DFT results

Formula	Symmetry	Method	Polycrystalline longitudinal elastic wave velocity v_l [km s⁻¹]	Polycrystalline shear wave velocity [km s⁻¹]	Θ_D (elastic) [K]
intermetallic BaSrMg2	P4/mmm, no. 123	hybrid DFT (HSE06)	3.464	2.089	201.5
intermetallic Ba2Rh2Zn	Immm, no. 71	DFT-PBEsol	3.249	1.542	180.6
intermetallic IrGa2	Fm-3m, no. 225	PET-OMAD-S (machine-learned potential)	4.055	1.673	219.3
TaPtCu4	F-43m	EAM (force field)	4.464	2.206	315.3